Relaxed structures from a DFT study of As on Se's site in free-standing monolayer GaSe

They can include metastable forms and reference structures, such as a clean host or a free molecule. Learned potentials proposed many of the starting structures, and made any amorphous part.

A slab (AsGa72Se71, charge -1), relaxed in rev-vdW-DF2:
144
Lattice="22.7553 0 0 -11.3777 19.7067 0 0 0 21" pbc="T T F"
Se 0 2.19 8.026
Se 3.775 2.192 7.987
Se 7.58 2.188 7.961
Se 11.378 2.188 7.956
Se 15.175 2.188 7.96
Se 18.982 2.192 7.989
Se -1.89 5.457 7.989
Se 1.889 5.457 7.993
Se 5.681 5.469 7.962
Se 9.479 5.473 7.955
Se 13.277 5.473 7.955
Se 17.075 5.469 7.962
Se -3.789 8.755 7.961
Se 0 8.75 7.969
Se 3.789 8.755 7.959
Se 7.583 8.756 7.955
Se 11.378 8.759 7.953
Se 15.173 8.757 7.955
Se -5.688 12.044 7.955
Se -1.896 12.041 7.959
Se 1.895 12.041 7.959
Se 5.688 12.044 7.954
Se 9.482 12.046 7.955
Se 13.274 12.046 7.955
Se -7.586 15.332 7.96
Se -3.794 15.329 7.959
Se 0 15.328 7.958
Se 3.794 15.329 7.959
Se 7.586 15.332 7.96
Se 11.378 15.337 7.963
Se -9.492 18.627 7.992
Se -5.696 18.616 7.971
Se -1.898 18.612 7.959
Se 1.898 18.612 7.959
Se 5.696 18.616 7.971
Se 9.493 18.626 7.99
Ga 7.579 0 9.141
Ga 11.378 -0.001 9.135
Ga 15.176 0 9.141
Ga 5.672 3.276 9.147
Ga 9.477 3.28 9.133
Ga 13.279 3.28 9.133
Ga 17.083 3.276 9.147
Ga -3.778 6.559 9.147
Ga 3.779 6.561 9.147
Ga 7.575 6.562 9.134
Ga 11.378 6.566 9.13
Ga 15.181 6.563 9.134
Ga -1.893 9.848 9.141
Ga 1.893 9.847 9.14
Ga -5.683 9.852 9.132
Ga 5.683 9.851 9.132
Ga 9.479 9.855 9.13
Ga 13.276 9.855 9.13
Ga -7.584 13.144 9.133
Ga -3.792 13.138 9.134
Ga 0 13.136 9.136
Ga 3.792 13.138 9.134
Ga 7.583 13.144 9.132
Ga 11.378 13.15 9.133
Ga -9.481 16.439 9.147
Ga -5.692 16.427 9.141
Ga -1.897 16.423 9.136
Ga 1.898 16.423 9.136
Ga 5.693 16.427 9.141
Ga 9.482 16.439 9.147
Ga 3.781 0.009 9.168
Ga 18.975 0.006 9.168
Ga -0.002 6.557 9.168
Ga -0.002 0.01 9.254
Ga -1.888 3.281 9.253
Ga 1.889 3.278 9.253
Ga 3.782 0.008 11.629
Ga 7.583 0 11.599
Ga 11.378 -0.001 11.592
Ga 15.173 0 11.599
Ga 18.975 0.004 11.629
Ga 5.674 3.274 11.604
Ga 9.479 3.28 11.59
Ga 13.276 3.28 11.59
Ga 17.082 3.273 11.603
Ga -3.776 6.561 11.603
Ga -0.002 6.557 11.629
Ga 3.776 6.562 11.603
Ga 7.576 6.563 11.591
Ga 11.378 6.567 11.587
Ga 15.18 6.563 11.591
Ga 1.895 9.85 11.599
Ga -5.684 9.854 11.589
Ga -1.894 9.851 11.599
Ga 5.684 9.854 11.589
Ga 9.479 9.855 11.587
Ga 13.276 9.854 11.587
Ga -7.582 13.142 11.59
Ga -3.792 13.138 11.592
Ga 0 13.137 11.593
Ga 3.792 13.138 11.592
Ga 7.582 13.142 11.589
Ga 11.378 13.149 11.591
Ga -9.479 16.439 11.603
Ga -5.691 16.424 11.599
Ga -1.897 16.422 11.594
Ga 1.897 16.422 11.593
Ga 5.69 16.424 11.599
Ga 9.479 16.439 11.603
Ga 0.001 0.141 11.723
Ga -1.778 3.215 11.722
Ga 1.778 3.211 11.722
Se 3.819 2.189 12.803
Se 7.595 2.19 12.773
Se 11.378 2.19 12.768
Se 15.16 2.19 12.773
Se 18.938 2.188 12.8
Se -1.909 5.497 12.8
Se 1.908 5.496 12.796
Se 5.69 5.475 12.773
Se 9.482 5.474 12.764
Se 13.273 5.474 12.764
Se 17.066 5.474 12.773
Se -3.798 8.767 12.772
Se 0 8.773 12.783
Se 3.798 8.767 12.773
Se 7.585 8.759 12.764
Se 11.378 8.759 12.763
Se 15.17 8.759 12.764
Se -5.689 12.043 12.768
Se -1.897 12.047 12.771
Se 1.897 12.047 12.77
Se 5.689 12.043 12.767
Se 9.481 12.043 12.764
Se 13.274 12.042 12.764
Se -7.58 15.318 12.774
Se -3.789 15.325 12.771
Se 0 15.327 12.77
Se 3.789 15.324 12.771
Se 7.58 15.318 12.773
Se 11.378 15.326 12.774
Se -9.468 18.59 12.798
Se -5.677 18.605 12.781
Se -1.892 18.61 12.771
Se 1.893 18.61 12.771
Se 5.677 18.605 12.781
Se 9.469 18.589 12.799
As -0.001 2.191 13.047
